DFT results

PBE+D3(BJ) run on orthorhombic TaMoS₄ (Pmmn) (remark: doubtful) finished: DOS near EF (about ±0.4 eV) = 0.423 states/eV per atom
r2SCAN run on η2-AlCu, Zn_{Cu} center (site 2 of 3), 6.67% Zn finished: DOS near EF (about ±0.4 eV) = 0.206 states/eV per atom
PBEsol run on SrCu2As2 (I4/mmm), Li substituting for Cu, 1 in 10 finished: DOS near EF (about ±0.4 eV) = 0.346 states/eV per atom
LDA run on C15 HfZn₂ (Fd3̄m), vanadium on the Hf site, 1 in 8 finished: DOS near EF (about ±0.4 eV) = 0.777 states/eV per atom, spin polarization around the Fermi energy = -11.84 %, total spin magnetic moment of the cell = 3.453 μB, max. atomic spin moment ms = 2.364 μB